Task: estimate the MACE-MPA-0 (machine-learned potential) result for MgAg<sub>2</sub>SiTe<sub>4</sub> (I-42m, No. 121).
Answer: atomic volume 32.3 Å³ per atom